* bare TiN(100), reaction [C4H7O]* + Ru(tmm)(CO)3 → [C4H7O]Ru(tmm)(CO)2* + CO (Ru(tmm)(CO)3 = tricarbonyl(trimethylenemethane)ruthenium) at a full inhibitor layer of butanal (bound by butanal → C4H7O* + ½ H2; 5.6 per nm²), 1.78 nm² cell: rev-vdW-DF2//r2SCAN+rVV10 (remark: not checked against measurements; an unconfirmed saddle; its electronic state is in doubt) E_a from the adsorbed state 3.15 eV
* gaseous IrBr4, name: iridium tetrabromide: ωB97M-V//ωB97X-D3(BJ) (remark: a ground state's spin is unsure) ΔE_elec (quartet − doublet) 0.10 eV
* clean, 2×1-reconstructed (001) face of silicon, band of the Si-Si stretch of SiH3 bonded to Si (mixed with the motion of the slab's own bonds; one mode per cell) at the reacting site after the step SiH4(g) → SiH3* + H* (at the two atoms of one dimer (bare Si and bare Si)), simulation cell of 2.4 nm²: GGA-PBEsol (remark: not checked against measurements; the product may have lower forms; rough, from few k-points) IR intensity per cell summed over both in-plane directions 0.5 km/mol
* amorphous 10:1:1 indium-gallium-zinc oxide, O atom (bonded to 4 In; 2.63 Å from the defect) at an O vacancy holding two H (charge 0; as two H on metals; the missing O was bonded to 4 In; nearest metals In at 2.1 Å, In at 2.2 Å, In at 2.3 Å, In at 2.3 Å and In at 3.4 Å): r²SCAN (remark: not checked against measurements; a learned potential made the glass; with the core hole its sign may differ) initial-state ΔBE(O 1s) vs. the O mean in the defect-free film 0.12 eV, initial-state contribution to the O 1s binding energy shift, referenced to the same atom with no defect present 0.12 eV
* indium zinc oxide (amorphous, 5 In per 1 Zn), O atom (bonded to 3 In; 3.96 Å from the defect) at an O vacancy (charge +2; the missing O was bonded to 2 In and 1 Zn; nearest metals In at 1.9 Å, Zn at 2.0 Å, In at 2.2 Å, In at 3.0 Å and In at 3.2 Å): r²SCAN (remark: not checked against measurements; a learned potential made the glass; the structure isn't a minimum in HSE06; without the cell's charged background, about 0.2 eV higher per unit of positive charge; with the core hole its sign may differ) initial-state ΔBE(O 1s) vs. the O mean in the defect-free film -0.17 eV, initial-state contribution to the O 1s binding energy shift, referenced to the same atom with no defect present -0.09 eV
* SiFCH3* → CH3* + SiF* on the Si-terminated C49-TiSi2(021) surface (a < c < b): optB88-vdW//rev-vdW-DF2 (remark: the same calculation in rev-vdW-DF2 missed its lab check) activation energy from the adsorbed reactant 1.23 eV
* a free-standing (-101) film of 8 cation layers cut from monoclinic (P21/c) HfO2, with 3 × (O replaced by NH) on each face per 35 Å² cell: r2SCAN+rVV10 (remark: not checked against measurements) surface stress f along the 5.18 Å cell axis (f > 0 for tension) 1.03 N/m, surface stress perpendicular to the 5.18 Å cell edge (tensile positive) 0.32 N/m, absolute value of the shear surface stress τ_xy with x parallel to the 5.18 Å lattice vector 0.00 N/m
* low-density amorphous InGaZnO4 (4.75 g/cm³), O atom (of a hydroxyl; neighbours Ga at 1.97 Å (which has 4 O), In at 2.24 Å (5 O), Zn at 2.31 Å (5 O); H at 0.966 Å; 0.97 Å from the defect) at interstitial H (charge +1; as a hydroxyl; nearest metals Ga at 2.4 Å, In at 2.6 Å, Zn at 2.8 Å, Ga at 3.2 Å and Zn at 3.3 Å): HSE06 on r2SCAN geometries (remark: such values missed their lab check; a learned potential made the glass) ¹⁷O quadrupolar coupling constant C_Q -7.10 MHz, quadrupolar asymmetry parameter η_Q 0.63
* the aqueous cleavage of the Ga-O bond of Ga(OH)2(H2O)-OGa(OH)2(H2O) (a cluster model of Ga2O3) by HF with H3O⁺, 3 further explicit waters, etchant at 1 mol/L, its parts already together, a path on which the metal first binds the new group: LC-ωPBE-D3(BJ)/SMD//B3LYP-D4 (remark: this method missed its lab check; the metal has fewer neighbors than in many solids, so may react far more easily than its film; the metal may hold too few waters; ωB97M-V's barriers on metals are below measured ones; forms with a further bridge, which can be much lower, were left out) Gibbs free energy barrier at 25 °C (largest rise from the reactants or any preceding minimum) 49.4 kJ mol⁻¹, base-10 logarithm of the per-bond Eyring rate in s⁻¹ at 25 °C and a pre-associated etchant concentration of 1 mol L⁻¹ 4.1
* hexagonal Rh6Sn4B (P6_3/mmc, hexagonal), r2SCAN-relaxed structure: r²SCAN average Fermi velocity 4.68 ×10⁵ m/s
* slab of Al0.25Ga0.75N with Si3N4-covered polar faces, Ga atom (bonded to 4 N at 1.93 to 1.96 Å; 0.8 Å into the Al0.25Ga0.75N from the interface at the metal face (0001) of Al0.25Ga0.75N) in a stack: HSE06 ΔSCF (remark: atoms' shifts narrowly missed their lab check; one small model of the interface) gallium 2p binding energy minus its average over the interior of the Al0.25Ga0.75N 0.10 eV
* O-on-As defect near the interface of Al2O3 on an As-terminated In0.5Ga0.5As(001) substrate, interface 1 (Al2O3 on the upper As-terminated In0.5Ga0.5As(001) face), 4.4 Å into the In0.5Ga0.5As: TASK (remark: one site in one model; a metastable level in HSE06; the same calculation in HSE06 missed its lab check) energy of the +1/0 transition level relative to the valence-band edge of In0.5Ga0.5As 0.65 eV
* OH-terminated α-Al2O3(0001) with 15.3 bridging OH nm⁻², band of the O-H stretch of hydrogen-bonded OH bonded to two Al (one mode per cell) at the reacting site after the step O-MoF5* + H2O → O-MoF4(OH)* + HF (earlier: MoF6 binds at O-H and loses F as HF), simulation cell of 1.4 nm²: r2SCAN+rVV10 (remark: not checked against measurements; the product may have lower forms) infrared band strength per cell for out-of-plane polarisation 110 km/mol
* methylated amorphous SiO2 with 2.8 × 10¹⁴ Si-CH3/cm² and 1.4 × 10¹⁴ OH/cm² (SiOCH model), reaction Mo(C6H6)2 → Mo(C6H6)* + C6H6, supercell area of 1.45 nm²: HSE06-D3(BJ)//r2SCAN+rVV10 (remark: r2SCAN+rVV10 missed its lab check on barriers; a lower path may exist; a structure isn't fully relaxed; from a constrained structure, not a true saddle; one patch of a glass that a learned potential made; the slab may have a lower form) transition-state energy relative to the separated reactants 0.68 eV
* pair of neutral Sc and Ag atoms in vacuum, lowest-lying state found, taken as positive with the positive pole at Ag: scalar-relativistic r2SCAN dipole moment μ at an interatomic distance of 1.2 Å -5.30 D, dipole moment μ at an interatomic distance of 1.3 Å -3.77 D, dipole moment μ at an interatomic distance of 1.4 Å -4.04 D, dipole moment μ at an interatomic distance of 1.5 Å -0.64 D, dipole moment μ at an interatomic distance of 1.6 Å -0.87 D, dipole moment μ at an interatomic distance of 1.8 Å -1.18 D
* AlF adsorbed on Al/Ni-terminated NiAl(110): rev-vdW-DF2 d(Al_ads–Ni_surf), shortest 2.35 Å, shortest adsorbate-surface Al-Al bond length 2.79 Å, d(Al–F) in the adsorbate 1.66 Å
* indium gallium oxide (amorphous, 3 In per 1 Ga), O atom (of a hydroxyl; neighbours Ga at 1.91 Å (which has 4 O), In at 2.22 Å (6 O), In at 2.27 Å (6 O); H at 0.994 Å; 0.99 Å from the defect) at interstitial H (charge +1; as a hydroxyl; nearest metals Ga at 2.3 Å, In at 2.6 Å, In at 2.8 Å, In at 3.0 Å and In at 3.0 Å): LAK ΔSCF on r2SCAN geometries (remark: a learned potential made the glass; without the cell's charged background, about 0.2 eV higher per unit of positive charge) O 1s chemical shift in binding energy, referenced to the average of all O sites in the defect-free film 1.49 eV
* indium zinc oxide (amorphous, 1 In per 2 Zn), O atom (bonded to 3 In and 1 Zn; 2.97 Å from the defect) at an O vacancy (charge +2; the missing O was bonded to 3 In and 2 Zn; nearest metals Zn at 2.2 Å, In at 2.4 Å, In at 2.4 Å, Zn at 2.4 Å and In at 2.6 Å): r²SCAN (remark: such values missed their lab check; a learned potential made the glass) ¹⁷O quadrupolar coupling constant C_Q 1.49 MHz, quadrupolar asymmetry parameter η_Q 0.14
* gas-phase dissociative electron attachment e⁻ + GaMe2(vinyl) → GaMe2 + C2H3⁻: ωB97M-V//ωB97X-D3(BJ) (remark: not checked against measurements) thermochemical reaction threshold ΔE(0 K) 2.91 eV
* BN(CH3)2 adsorbed on the Mo (110) facet: rev-vdW-DF2 d(B_ads–Mo_surf), shortest 2.12 Å, d(N_ads–Mo_surf), shortest 2.43 Å, d(B–N) in the adsorbate 1.45 Å, d(N–C) in the adsorbate 1.48 Å
* Yb substituting for Al at the 180° domain wall on (10-10) in wurtzite AlN, IDB* zigzag wall, q = 0, 185 Å² of wall per defect, wall kept planar as it moves: r2SCAN on r2SCAN+rVV10 geometries (remark: not checked against measurements) E_b (wall step through the defect, easier direction) 5.975 eV, migration barrier for the domain-wall step through the defect, harder direction 6.112 eV, largest overall uphill energy for the domain wall to get past the defect, easier of the two directions 6.068 eV, overall activation energy for the domain wall to cross the defect, harder direction 6.112 eV, clean-wall barrier for an equal wall area 6.017 eV
* N diffusion toward the bulk at the Ir(111) surface, N areal density 1.7 nm⁻², initial state: most stable surface site, final state: most stable subsurface site no deeper than 2.15 Å: BEEF-vdW on rescaled rev-vdW-DF2 geometries energy barrier for the entire pathway, neglecting zero-point vibrational energy 2.03 eV
* gas-phase reaction Ti(OMe)4 + H2S → Ti(OMe)3(SH) + MeOH: PBE0-D3(BJ) (remark: not checked against measurements) ΔH_298K for the reaction 25.3 kJ mol⁻¹, ΔS of reaction at T = 298 K and p = 1 bar 17 J/(mol K)
* V_OH defect (one H inside an O vacancy) in a-In-Ga-Zn-O with In:Ga:Zn = 1:1:4, site average, E_F at the conduction-band edge, referenced to ½O2 and ½H2: HSE (remark: a learned potential made the glass; not checked against measurements; some of its traps are shallow in r2SCAN, and may ionise in a larger cell) charged-state formation energy (q = -1) 4.55 eV
* transition state 1 in the aqueous-phase Si–Ge scission of the SiGe model cluster SiH3-GeH3 by HF, 3 further explicit waters, etchant at 1 mol/L, associative path; at this point: Si-F forms and 2 H transfers: B3LYP-D4/C-PCM Si–Ge_LG distance (LG: leaving group) 2.518 Å, imaginary frequency magnitude 32 cm⁻¹, Si-F distance (forming bond) 1.861 Å, entering group–reaction centre–leaving group angle 179 deg
* cubic Al3Sc (Pm-3m, cubic), isolated 2.36 nm thick (111) slab, 10-layer slab at 300 K, current in the [10-1] direction, from site projections within atomic spheres: r²SCAN ballistic conductance projected onto layer 1 from the top (Al + Sc), normalized to the total 12.2 %, ballistic conductance projected onto layer 2 from the top (Al + Sc), normalized to the total 11.1 %, ballistic conductance projected onto layer 3 from the top (Al + Sc), normalized to the total 8.8 %, ballistic conductance projected onto layer 4 from the top (Al + Sc), normalized to the total 8.5 %, ballistic conductance projected onto layer 5 from the top (Al + Sc), normalized to the total 9.4 %
* wurtzite-structure GaN with 16.7% of its cation sites occupied by Gd, (0001) film, biaxial strain ε = +3%, one quasi-random cation arrangement in a Ga40Gd8N48 cell: r²SCAN (remark: not checked against measurements) k_t² 8.2 %
* indium zinc oxide (amorphous, 1 In per 3 Zn), O atom (neighbours In at 2.02 Å (which has 4 O), Zn at 2.03 Å (4 O), Zn at 2.03 Å (4 O), Zn at 2.35 Å (4 O); 2.79 Å from the defect) at an O vacancy (charge +1; the missing O was bonded to 1 In and 3 Zn; nearest metals Zn at 1.9 Å, Zn at 1.9 Å, Zn at 2.5 Å, In at 2.6 Å and In at 3.3 Å): LAK on r2SCAN geometries (remark: not checked against measurements; a learned potential made the glass; it may ionize in a larger cell; this form is never the stable one in HSE06) ¹⁷O isotropic hfcc -62.9 MHz, ¹⁷O hyperfine coupling A_xx (smallest-magnitude principal value) -55.2 MHz, principal value of A(¹⁷O) with the second-largest magnitude -55.5 MHz, principal ¹⁷O hyperfine coupling constant of largest magnitude -77.8 MHz
* gas-phase EI fragmentation ZrI3 + e⁻ → [ZrI2]⁺ + I + 2e⁻: ωB97M-V//ωB97X-D3(BJ) (remark: not checked against measurements; includes a large, rough spin-orbit shift) thermochemical reaction threshold ΔE(0 K) 10.67 eV
* antiparallel bilayer of GaS sliding from AbbA BaaB to AbbA CbbC stacking, atomic planes listed from the bottom, A/B/C for anions and a/b/c for cations: rev-vdW-DF2 (remark: not checked against measurements) cell parameter a (kept at the isolated-layer value) 3.600 Å
* pair of neutral Ca and Cr atoms in vacuum, state: lowest found, energy reference: free atoms: scalar-relativistic PBE0 (remark: not checked against measurements) pair interaction energy at an interatomic distance of 0.2 Å 9151.0 eV, pair interaction energy at an interatomic distance of 0.25 Å 5726.1 eV, pair interaction energy at an interatomic distance of 0.3 Å 3738.4 eV, pair interaction energy at an interatomic distance of 0.35 Å 2514.0 eV, pair interaction energy at an interatomic distance of 0.4 Å 1747.2 eV, pair interaction energy at an interatomic distance of 0.45 Å 1258.7 eV
* aqueous-phase B–O bond scission by HF2⁻ in the borosilicate glass model cluster [B(OH)3-OSiH3]⁻, dissociative route in 1 M etchant with 3 extra explicit solvent waters: DLPNO-CCSD(T)/CBS//B3LYP-D4 plus ωB97M-V/SMD solvation (remark: this method missed its lab check; the change with temperature is unreliable; continuum solvation is poor at so high a charge) common logarithm of the transition-state theory (TST) rate per bond per second in 1 molar etchant at 80 °C 3.9